Formula & Symmetry & Case & Method & Remark & Result \\
\hline
orthorhombic In$_2$Ga & No. 63 & - & DFT-PBEsol & - & electronic DOS in a window of about ±0.4 eV centered on the Fermi energy 0.426 states/eV per atom; energy relative to the Fmmm ordering 10.19 meV per atom \\
B3 ZnO & - & +1.8% shear strain between [001] and [110] & DFT-PBEsol & - & mean nearest-neighbour (NN) spacing 1.970 angstrom; d$_{min}$(Zn–first shell) 1.970 angstrom; longest Zn–X distance (X = first-shell neighbor) 1.971 angstrom \\
orthorhombic Ag$_2$CuSn & No. 25 & - & DFT-PBE & - & cell volume per atom 17.9 Å³/atom \\
rhombohedral Li$_2$NbBiO$_6$ & No. 146 & R3 order with 40% unlike pairs & DFT-PBE & - & calculated band gap 0.00 eV \\
Nb & - & - & revTPSS & - & electronic DOS g(E$_F$) 1.518 states/eV per atom; average band velocity magnitude at E$_F$ 5.845 10⁵ m/s \\
tetragonal ordered Hf$_{0.5}$Zr$_{0.25}$Ti$_{0.25}$O$_2$ & No. 111 & - & PW91 & - & cell volume per atom 11.0 Å³/atom \\
ZrTiTa2Si2 & Amm2 & at 6 GPa & DFT (r2SCAN) & - & unit-cell parameter a 4.425 angstrom; unit-cell edge length b 3.628 angstrom; c-axis lattice parameter 12.18 angstrom; calculated density 9.465 g/cc; mean nearest-neighbour (NN) spacing 2.583 angstrom \\
VGeSi & I4mm & - & DFT (r2SCAN) & - & formation energy per atom -0.20 eV/atom \\
cubic WSe$_3$ & No. 221 & - & DFT-PBE & - & cell volume per atom 30.3 Å³/atom \\
SnSi5Ge6 & P3m1 & -3% biaxial strain in the (0001) plane & DFT-PBEsol & - & elastic strain energy 22.12 meV per atom; direction-averaged in-plane stress σ$_{ip}$ (positive for tension) -5.387 GPa \\
MgZn3O4 & P3m1 & -2% biaxial strain in the (0001) plane & PET-OMat-S+D3(BJ) (machine-learned potential) & - & elastic strain energy 6.596 meV per atom; direction-averaged in-plane stress σ$_{ip}$ (positive for tension) -4.408 GPa \\
GeSe & - & 2D slab, +0.5% biaxial strain in its plane & DFT (LDA) & - & VBM depth below vacuum 4.51 eV \\
Y2TiAlO6 & P4/mmm & - & DFT (r2SCAN) & - & cell volume per atom 10.8 Å³/atom \\
rock-salt InAs & Fm-3m & -0.8% uniaxial strain along [110] & WC & - & electronic DOS in a window of about ±0.2 eV centered on the Fermi energy 0.559 states/eV per atom; average band velocity magnitude at E$_F$ 8.492 10⁵ m/s \\
tetragonal Ba$_2$VTaO$_6$ & No. 123 & - & MACE-MPA-0 (machine-learned potential) & without LO-TO splitting & maximum zone-center phonon frequency (no LO-TO splitting) 633 cm⁻¹ \\
orthorhombic In$_2$PBr & No. 31 & +1.5% uniaxial strain along [100] & PBE+D3(BJ) & - & cell volume per atom 29.7 Å³/atom \\
hexagonal CaGa$_2$ & No. 194 & at 2 GPa & DFT (r2SCAN) & - & electronic DOS in a window of about ±0.2 eV centered on the Fermi energy 0.084 states/eV per atom \\
GaVC2 & P63mc & - & DFT-PBEsol & - & unit-cell parameter a 3.295 angstrom; c-axis lattice parameter 10.00 angstrom; calculated density 5.110 g/cc; mean nearest-neighbour (NN) spacing 1.908 angstrom \\
tetragonal BaNbSb$_2$ & No. 139 & - & DFT-PBEsol & - & cell volume per atom 28.9 Å³/atom \\
monoclinic ordered MoS$_{0.75}$SeTe$_{0.25}$ & No. 8 & -1.6% uniaxial strain along [010] & r2SCAN+D3(BJ) & - & longest Se–X distance (X = first-shell neighbor) 2.536 angstrom; mean transverse normal strain 0.322 % \\
orthorhombic NbAlB$_4$ & No. 47 & +1.2% biaxial strain in the (100) plane & DFT-PBE & - & electronic DOS in a window of about ±0.2 eV centered on the Fermi energy 0.227 states/eV per atom; elastic strain energy 4.174 meV per atom; direction-averaged in-plane stress σ$_{ip}$ (positive for tension) 6.162 GPa \\
orthorhombic TaNi$_3$Cu$_3$Ga & No. 47 & at 12 GPa & optB88-vdW & - & cell volume per atom 11.9 Å³/atom \\
monoclinic Ca$_3$FeTa$_2$O$_9$ & No. 5 & - & PBE+U & - & cell volume per atom 12.5 Å³/atom \\
monoclinic Cd$_6$Se$_5$Te & No. 8 & +2.25% biaxial strain in the (010) plane & PBE0@PBE & - & calculated E$_g$^dir 1.528 eV \\
tetragonal CaZnO$_2$ & No. 115 & - & PBE0@PBE & - & calculated E$_g$^dir 4.245 eV \\
orthorhombic Ag$_3$Cu$_3$NAs & No. 47 & - & PET-OMAD-S (machine-learned potential) & - & lowest zone-center optical phonon frequency (negative if imaginary) -250.6 cm⁻¹ \\
monoclinic ordered Sn$_{0.0625}$Si$_{0.25}$Ge$_{0.6875}$ & No. 6 & -1% biaxial strain in the (010) plane & GFN1-xTB (tight binding) & - & cell volume per atom 23.8 Å³/atom \\
monoclinic CoZnO$_2$ & No. 8 & -0.75% biaxial strain in the (001) plane & PET-OMat-S (machine-learned potential) & - & cell volume per atom 12.2 Å³/atom \\
tetragonal BaGa$_2$B$_2$ & No. 139 & - & DFT-PBE & - & calculated density 5.647 g/cc; mean nearest-neighbour (NN) spacing 2.470 angstrom; unit-cell parameter a 3.918 angstrom; average distance from the Ga site to its 4 nearest neighbors 2.274 angstrom \\
rhombohedral ordered In$_{0.5}$Ga$_{0.25}$Al$_{0.25}$N & No. 160 & - & DFT (LDA) & - & cell volume per atom 12.9 Å³/atom \\
trigonal Ag$_2$CoGeO$_4$ & No. 164 & - & DFT (LDA) & - & electronic DOS in a window of about ±0.2 eV centered on the Fermi energy 0.307 states/eV per atom \\
tetragonal LiAgSnSb$_2$ & No. 115 & - & DFT-PBE & - & cell volume per atom 28.5 Å³/atom \\